Computed values

According to HSE, a (10-10) slab of Ca2Au6Sb [P-3m1] (5.5 Å slab) (remark: doubtful: it includes the strain energy of another functional's geometry) has a surface energy of 0.74 J/m2.
At the r²SCAN level, Te substituting for Ge (TeGe) in thortveitite-type Sc2Ge2O7 (1 in every 6 substituted) (remark: doubtful) shows a substitution energy of 3.99 eV.
According to HSE03, cubic Mg2Si has a calculated largest E_g near the Fermi energy of 0.433 eV and a calculated E_LUMO − E_HOMO of 0.433 eV. Measurements on it find a band gap of 0.77 eV (antifluorite, 0 K, indirect).
At the GGA-PBEsol level, Cd substituting for In (CdIn) in Pd8In2Bi [Cmmm] (1 in every 6 substituted) shows an electronic density of states near the Fermi level (within about 0.4 eV) of 0.525 states/eV per atom.
At the r²SCAN level, Ta12SnAu3 [Fm-3] shows a crystal density of 16.69 g/cc, an average nearest-neighbor distance ⟨d_NN⟩ of 2.682 Å, a cell length a of 10.47 Å, a mean Sn–neighbor distance (12 nearest neighbors) of 2.867 Å and a mean Au–neighbor distance (12 nearest neighbors) of 2.945 Å.
At the HISS+SOC level, the (110) surface of Ir2ZnAl [Fm-3m] (10.6 Å film) shows a work function Φ of 4.94 eV.
According to HSE, a (010) slab of Cd2HgS3 [Cmc2_1] (10.8 Å slab) has a CBM depth below vacuum of 4.30 eV.
At the r²SCAN+rVV10+SOC level, a (11-20) slab of SrLaIr2Ga2 [P-3m1] (6.4 Å slab) (remark: doubtful: it includes the strain energy of another functional's geometry) shows a surface energy of 1.41 J/m2.
According to r²SCAN+SOC, a (100) slab of MgHfZn [P4/nmm] (6.4 Å slab) (remark: doubtful: it includes the strain energy of another functional's geometry) has a surface energy of 1.52 J/m2.
At the HSE level, a (100) slab of Ni3Si [I4/mmm] (8.7 Å slab) shows an electronic density of states near the Fermi level (within about 0.2 eV) of 0.570 states/eV per atom.
According to MACE-MPA-0 (machine-learned potential), a neutral Al-on-In antisite (AlIn) in ordered In0.5Al0.5S [Pnma] (supercell size: 32 atoms, reference: pure elements) (remark: doubtful: it includes the strain energy of another functional's geometry) has a defect formation enthalpy ΔH_f of 0.67 eV.
At the GGA-PBEsol level, S substituting for O (SO) in Ti3Cu3O [Fd-3m] (1 in every 4 substituted) shows a substitution energy of 3.23 eV.
According to PET-OMat-S (machine-learned potential), Pb10Mg2Te5Se6S [I4mm] has an E_form of -0.53 eV atom⁻¹.
According to HSE, Lu substituting for Sc (LuSc) in BaScAu [P4/nmm] (1 in every 8 substituted) has an electronic density of states near the Fermi level (within about 0.4 eV) of 1.096 states/eV per atom.
At the GGA-PBEsol level, CdHgSe2 [I-42d] shows a calculated E_LUMO − E_HOMO of 0.000 eV.
At the HSE level, Bi substituting for Sb (BiSb) in Y2Sb [I4/mmm] (1 in every 10 substituted) shows an electronic density of states near the Fermi level (within about 0.4 eV) of 0.836 states/eV per atom.
According to PBEsol+DMFT, the (001) surface of LaCrS3 [Pnma] (6.5 Å film) has a largest persistent d-electron local moment in the paramagnet of 3.139 Bohr magnetons and a maximum short-time (τ = 0) d-shell moment of 3.348 Bohr magnetons.
At the GGA-PBEsol level, Zr substituting for Ca (ZrCa) in ordered Sr0.5Ca0.5Si2 [I-4m2] (1 in every 5 substituted) shows an electronic density of states near the Fermi level (within about 0.4 eV) of 0.308 states/eV per atom.
At the r²SCAN level, Sc substituting for Ta (ScTa) in TaW [P4/nmm] (1 in every 16 substituted) shows an electronic density of states near the Fermi level (within about 0.4 eV) of 0.760 states/eV per atom.
At the vdW-DF3-opt1 level, Cl substituting for Te (ClTe) (next to 2 Bi, 3 K and 1 Sc) in K2ScBiTe4 [P2/m] (1 in every 16 substituted) shows a calculated largest E_g near the Fermi energy of 1.292 eV and a calculated E_LUMO − E_HOMO of 0.000 eV.
According to AM05, the (010) surface of Ca2CdSb2 [Pnma] (9.2 Å film) has an ionization energy of 3.80 eV.
According to GGA-PBEsol, ordered NiSi0.875Ge0.125 [R3] has a cell volume per atom of 11.4 Å3/atom.
At the BEEF-vdW level, Pb substituting for Ga (PbGa) in BaGaTaO5 [C2/c] (1 in every 4 substituted) shows a calculated largest E_g near the Fermi energy of 1.987 eV and a calculated E_LUMO − E_HOMO of 0.066 eV.
At the HSE level, MgSeO3 [Pnma] shows a calculated direct band gap of 6.002 eV.